{"compound": "NbRh (001)", "space_group": "Pmma", "system": "4.8 Å film", "method": "HSE06", "remark": "doubtful", "density of states within about 0.2 eV of the Fermi level [states/eV per atom]": 0.598}
{"compound": "RbLiZnO2 (100)", "space_group": "C2/m", "system": "14.3 Å film", "method": "HSE06", "calculated band gap [eV]": 2.79}
{"compound": "Rh4CuZnGa2", "space_group": "P4/mmm", "system": "Pb_Ga defect (site 2 of 2), 1 in 8", "method": "vdW-DF2", "remark": "doubtful: it includes the strain energy of another functional's geometry", "substitution energy [eV]": 1.70}
{"compound": "Sc3GeN", "space_group": "P4/mbm", "method": "HSE06", "density of states within about 0.2 eV of the Fermi level [states/eV per atom]": 0.703}